First-principles data

formula  symmetry  method  result
tetragonal Ga5CoU  P4/mmm  r²SCAN  states at the Fermi level 0.46 per eV per atom
tetragonal RhMg2Sc  I4/mmm  r²SCAN  interband ε2 (3 eV) 11; interband ε2 (5 eV) 7.5
monoclinic C13H9AgN4O3  Cc  r2SCAN+SOC  valence spin splitting 0.00 meV; conduction spin splitting 0.00 meV
Rb2HfS3  Cmcm  r2SCAN+rVV10  hole mass (along c) 0.33 m_e; hole mass (along b) 1.4 m_e; hole mass (along a) 25 m_e